Task: estimate the HSE06 result for the Mg_Hf-Sn_Hf complex in monoclinic HfO2 [P21/c] (remark: the host may rearrange around Mg_Hf–Sn_Hf(+1); a lower state of Mg_Hf–Sn_Hf(+1) may be missing; the host may rearrange around Mg_Hf(+1)).
Answer: complex binding energy ((Mg_Hf-Sn_Hf)⁺ formed from Mg_Hf⁺ + Sn_Hf⁰, > 0 is attractive) 0.31 eV

Task: estimate the HSE06 result for the W_Hf-Va_Zr complex in ordered Hf0.5Zr0.5O2 [Pc] (compositionally ordered alloy) (remark: v_Zr can rearrange into a lower defect; a level of W_Hf–v_Zr may be missing).
Answer: complex binding energy ((W_Hf-Va_Zr)⁰ formed from W_Hf²⁺ + Va_Zr²⁻, > 0 is attractive) 1.22 eV, complex binding energy ((W_Hf-Va_Zr)²⁻ formed from W_Hf²⁺ + Va_Zr⁴⁻, > 0 is attractive) 1.82 eV, complex binding energy ((W_Hf-Va_Zr)³⁻ formed from W_Hf⁺ + Va_Zr⁴⁻, > 0 is attractive) 1.18 eV and complex binding energy ((W_Hf-Va_Zr)⁴⁻ formed from W_Hf⁰ + Va_Zr⁴⁻, > 0 is attractive) 0.23 eV

Task: estimate the HSE06 result for the Cl_O-Ga_Zn complex in zincite (ZnO).
Answer: complex binding energy (Fermi level at the valence band maximum, > 0 is attractive) -0.89 eV, complex binding energy (Fermi level in the middle of the gap, > 0 is attractive) -0.89 eV, complex binding energy (Fermi level at the conduction band minimum, > 0 is attractive) -0.89 eV and complex binding energy (neutral defects, > 0 is attractive) -0.89 eV

Q: What does HSE06 give for the Si_B-Va_B complex in c-BN?
A: The complex binding energy (Fermi level at the valence band maximum, > 0 is attractive) is 0.04 eV, the complex binding energy (Fermi level in the middle of the gap, > 0 is attractive) is 2.14 eV and the complex binding energy (neutral defects, > 0 is attractive) is 4.92 eV.

Task: estimate the HSE06 result for the Y_Al-O_i complex in alpha-Al2O3 [R-3c] (remark: the host may rearrange around O_i(+2)).
Answer: complex binding energy (Fermi level at the valence band maximum, > 0 is attractive) 0.33 eV

Task: estimate the PBE0 result for S on O's site next to interstitial H in α-quartz SiO2 [P3221].
Answer: complex binding energy ((S_O-H_i)⁺ formed from S_O⁰ + H_i⁺, > 0 is attractive) 0.37 eV and complex binding energy ((S_O-H_i)⁻ formed from S_O⁰ + H_i⁻, > 0 is attractive) 0.57 eV

Q: What does HSE06 give for the N_O-N_O complex in hexagonal La2O3 [P-3m1] (remark: a level of N_O–N_O may be missing)?
A: The complex binding energy (Fermi level in the middle of the gap, > 0 is attractive) is 1.29 eV, the complex binding energy (Fermi level at the conduction band minimum, > 0 is attractive) is -0.14 eV and the complex binding energy (neutral defects, > 0 is attractive) is 0.98 eV.

Task: estimate the HSE06 result for the Al_Ga-O_i complex in β-Ga2O3 (remark: the host may rearrange around Al_Ga–O_i(+2)).
Answer: complex binding energy (Fermi level at the host's own trapped hole's level, > 0 is attractive) 0.24 eV

Task: estimate the HSE06 result for the F_O-Va_Si complex in sinoite (Si2N2O) (remark: v_Si(-3) may not be converged; v_Si can rearrange into a lower defect).
Answer: complex binding energy ((F_O-Va_Si)²⁻ formed from F_O⁺ + Va_Si³⁻, > 0 is attractive) 4.76 eV

Q: What does r²SCAN give for the Ca_Zr-La_Zr complex in monoclinic ZrO2 [P21/c] (remark: the host may rearrange around Ca_Zr–La_Zr(-1); the host may rearrange around Ca_Zr(0))?
A: The complex binding energy ((Ca_Zr-La_Zr)⁻ formed from Ca_Zr⁰ + La_Zr⁻, > 0 is attractive) is 0.77 eV.

Task: estimate the HSE06 result for the P_C-C_i complex in 4H-SiC (remark: P_C–C_i(0) is lower with its parts further apart).
Answer: complex binding energy ((P_C-C_i)⁰ formed from P_C⁺ + C_i⁻, > 0 is attractive) 0.54 eV

Q: What does r²SCAN give for the F_O-Va_In complex in bixbyite In2O3 (remark: the host may rearrange around F_O–v_In(+1))?
A: The complex binding energy ((F_O-Va_In)⁺ formed from F_O⁺ + Va_In⁰, > 0 is attractive) is 0.86 eV.